{"formula": "K2TaAsO6", "sg": "Fm-3m", "xc": "MACE-MPA-0 (machine-learned potential)", "Hill shear modulus [GPa]": 122.6, "polycrystalline Young's modulus (Hill) [GPa]": 293.4}
{"formula": "Be2BrCl3", "sg": "Cm", "xc": "PET-OMAD-S+D3(BJ) (machine-learned potential)", "Hill shear modulus [GPa]": 7.77, "polycrystalline Young's modulus (Hill) [GPa]": 19.36, "frequency of the highest optical mode at Γ in the computed cell [cm^-1]": 681.9, "ΔH_mix relative to BeCl2 (Ibam) and BeBr2 (Ibam) [meV atom⁻¹]": 1.878, "Poisson's ratio from the Hill-averaged bulk and shear moduli": 0.246}